Simulation summary

- BaCaTe2 (space group R-3m, rhombohedral): DFT (r2SCAN) mean atomic volume 38.0 A^3/atom
- Co4Pd2Ni (space group R3m, rhombohedral), iridium-on-cobalt substitution (next to 9 Co and 3 Ni), 25% Ir: r²SCAN-L D(E) averaged from about 0.4 eV below to about 0.4 eV above E_F 1.169 states/eV per atom, spin polarization near the Fermi level -49.77 %, total spin magnetic moment of the cell 7.181 μB, maximum local spin moment 1.915 μB
- Rb2CuAuCl2Br4 (space group I4/mmm, tetragonal), tellurium-on-bromine substitution, 1 in 12: DSH (remark: doubtful) calculated largest energy gap near the Fermi level 0.206 eV
- MgZnGa (space group C2/m), neutral Ar interstitial, 24-atom cell, from the pure elements: r²SCAN+SOC (remark: doubtful: it includes the strain energy of another functional's geometry) formation energy E_f 4.26 eV
- CrB-type SrGe(001) surface, 10.3 Å film: DFT (PBEsol) specific surface energy 0.69 J/m²
- KNa2LaI6 (space group R3): optPBE-vdW mean atomic volume 43.8 A^3/atom
- VW2Si6(110) surface (space group I4/mmm, tetragonal), 9.0 Å film: DFT (r2SCAN) D(E) averaged from about 0.2 eV below to about 0.2 eV above E_F 0.581 states/eV per atom
- Zr2TiC (space group P-6m2, hexagonal), nitrogen-on-carbon substitution, 1 in 8: SevenNet-l3i5 (machine-learned potential) substitution energy -1.86 eV
- LaO3(100) surface (space group Cmcm, orthorhombic), 10.1 Å film: DFT (r2SCAN) D(E) averaged from about 0.2 eV below to about 0.2 eV above E_F 0.184 states/eV per atom
- HgZnSeTe(100) surface (space group Pmn2_1, orthorhombic), 6.4 Å film: DFT (PBEsol) specific surface energy 0.24 J/m²
- FeIr2Rh (space group I4/mmm, tetragonal): HSE03 magnetization M 0.96 Bohr magnetons per atom
- Pt3Cu5 (space group R-3m, rhombohedral), neutral vacancy on the platinum sublattice, 32-atom cell, Cu-rich: PET-OMat-S (machine-learned potential) formation energy E_f 1.41 eV
- Cu2GeTe3 (space group Cm, monoclinic): SG4 D(E) averaged from about 0.4 eV below to about 0.4 eV above E_F 0.237 states/eV per atom
- NaBH3 (space group P-1, triclinic), lithium-on-sodium substitution, 1 in 12: r²SCAN+D3(BJ)-ATM calculated largest energy gap near the Fermi level 5.340 eV, calculated energy separation between the highest filled and lowest empty states 5.340 eV
- HfTaNb (space group P3m1, trigonal), titanium-on-niobium substitution, 1 in 9: DFT (r2SCAN) substitution energy 0.08 eV
- MgZnPt6 (space group Fm-3m, cubic): PET-OMat-S (machine-learned potential) formation energy per atom -0.46 eV/atom
- Cr3Si-type Mo3Sn, scandium-on-molybdenum substitution, 1 in 24: DFT (r2SCAN) D(E) averaged from about 0.4 eV below to about 0.4 eV above E_F 0.535 states/eV per atom
- kesterite AgCuZnSnSe4, germanium-on-tin substitution, 1 in 4: hybrid DFT (HSE06) calculated energy separation between the highest filled and lowest empty states 0.930 eV
- Sc3CrS6 (space group R-3, rhombohedral): hybrid DFT (HSE06) calculated largest energy gap near the Fermi level 1.694 eV, calculated energy separation between the highest filled and lowest empty states 1.694 eV, maximum local spin moment 2.941 μB
- MnAl11Au (space group Cm, monoclinic): DFT (LDA) D(E) averaged from about 0.4 eV below to about 0.4 eV above E_F 0.435 states/eV per atom
- CaPbSn2O6 (space group Amm2, orthorhombic), neutral antisite lead on the tin sublattice, 30-atom cell, from the pure elements: DFT (LDA) (remark: doubtful: it includes the strain energy of another functional's geometry) formation energy E_f 2.44 eV
- HfPdSi (space group Pnma, orthorhombic), neutral interstitial hydrogen, 24-atom cell, from the pure elements: SCAN+rVV10 (remark: doubtful: it includes the strain energy of another functional's geometry) formation energy E_f 0.20 eV
- L12 Ni3Sn (space group Pm-3m), Be substituting for Ni, 1 in 24: DFT (r2SCAN) unit-cell edge length a 3.685 Å, mean dopant-site bond length (CN = 12) 2.581 Å, change in average atomic volume -0.268 %
- Ba3W2O9 (space group R-3c, rhombohedral), arsenic-on-tungsten substitution, 1 in 4: DFT (LDA) total spin magnetic moment of the cell 0.999 μB, maximum local spin moment 0.165 μB